{"formula": "monoclinic H2MnO2", "sg": "No. 12", "case": "Cu substitutional on Mn, site fraction 1/6", "xc": "LAK", "net spin moment of the cell [μB]": 4, "largest spin moment on one atom [μB]": 4.552}
{"formula": "trigonal InAlP2", "sg": "No. 156", "case": "neutral In vacancy defect, simulation box of 36 atoms", "xc": "r2SCAN", "remark": "doubtful: the moment doesn't fit the electron count, so bands are partly filled on this k-mesh", "net spin moment of the cell [μB]": 0.547, "largest spin moment on one atom [μB]": 0.151}
{"formula": "WMoSe4", "sg": "P-6m2", "case": "neutral Se-on-Mo antisite, 24-atom cell", "xc": "vdW-DF-cx", "remark": "doubtful: the moment doesn't fit the electron count, so bands are partly filled on this k-mesh", "net spin moment of the cell [μB]": 0.625, "largest spin moment on one atom [μB]": 0.227}
{"formula": "tetragonal KAuF4", "sg": "No. 140", "case": "Se substitutional on F, site fraction 1/16", "xc": "PBEsol", "net spin moment of the cell [μB]": 1, "largest spin moment on one atom [μB]": 0.489}
{"formula": "stannite-type Cu2ZnSnSe4", "case": "Ni substitutional on Cu, site fraction 1/8", "xc": "SCAN", "remark": "doubtful: the moment doesn't fit the electron count, so bands are partly filled on this k-mesh", "net spin moment of the cell [μB]": 1.37, "largest spin moment on one atom [μB]": 0.969}
{"formula": "rhombohedral MnS", "sg": "No. 166", "case": "P substitutional on S, site fraction 1/14", "xc": "PBEsol", "remark": "doubtful", "net spin moment of the cell [μB]": 0.005, "largest spin moment on one atom [μB]": 3.991}
{"formula": "trigonal Mg3CdHg5Zn3S12", "sg": "No. 157", "case": "neutral Hg vacancy defect (site 2 of 3), simulation box of 24 atoms", "xc": "LDA", "remark": "doubtful: the moment doesn't fit the electron count, so bands are partly filled on this k-mesh", "net spin moment of the cell [μB]": 1.347, "largest spin moment on one atom [μB]": 0.153}
{"formula": "trigonal CdZn2Se3", "sg": "No. 156", "case": "neutral Cd vacancy defect (site 1 of 2), simulation box of 48 atoms", "xc": "PBE+D3(BJ)", "remark": "doubtful", "net spin moment of the cell [μB]": 0.008}
{"formula": "cubic TaNbCo4", "sg": "No. 216", "case": "W substitutional on Nb, site fraction 1/4", "xc": "PBEsol", "remark": "doubtful", "net spin moment of the cell [μB]": 2.573, "largest spin moment on one atom [μB]": 0.179}
{"formula": "graphite (C)", "sg": "No. 194", "case": "neutral interstitial H atom, simulation box of 36 atoms", "xc": "rev-vdW-DF2", "remark": "doubtful: the moment doesn't fit the electron count, so bands are partly filled on this k-mesh", "net spin moment of the cell [μB]": 0.750, "largest spin moment on one atom [μB]": 0.071}
{"formula": "Ta2O5", "sg": "Pbam", "case": "W substituting for Ta, 1 in 8", "xc": "PBEsol+U", "remark": "doubtful", "net spin moment of the cell [μB]": 0.044, "largest spin moment on one atom [μB]": 0.017}
{"formula": "CuPt-ordered Ga2PAs", "case": "Si substitutional on Ga (next to 1 As and 3 P), 25% Si substitution", "xc": "PBEsol", "remark": "doubtful", "net spin moment of the cell [μB]": 0.119, "largest spin moment on one atom [μB]": 0.019}
{"formula": "tetragonal Ag4HfS4", "sg": "No. 121", "case": "P substitutional on S, site fraction 1/16", "xc": "revPBE", "remark": "doubtful", "net spin moment of the cell [μB]": 0.444, "largest spin moment on one atom [μB]": 0.125}
{"formula": "hexagonal Ga2TeSe", "sg": "No. 187", "case": "neutral Ga-on-Se antisite defect, simulation box of 32 atoms", "xc": "LDA", "remark": "doubtful: the moment doesn't fit the electron count, so bands are partly filled on this k-mesh", "net spin moment of the cell [μB]": 0.556, "largest spin moment on one atom [μB]": 0.180}
{"formula": "cubic TlCl", "sg": "No. 225", "case": "S substitutional on Cl, site fraction 1/16", "xc": "PBEsol", "remark": "doubtful", "net spin moment of the cell [μB]": 0.245, "largest spin moment on one atom [μB]": 0.071}
{"formula": "hexagonal WMoS4", "sg": "No. 187", "case": "P substitutional on S (next to 3 Mo), 25% P substitution", "xc": "PBE+D3(BJ)", "remark": "doubtful", "net spin moment of the cell [μB]": 0.111, "largest spin moment on one atom [μB]": 0.063}